DFT results

[PBE-D3(BJ)] SiO2 (framework type CHA) at T = 290 K and p = 0.8 bar: energy with respect to the quartz polymorph = 14.2 kJ/mol per T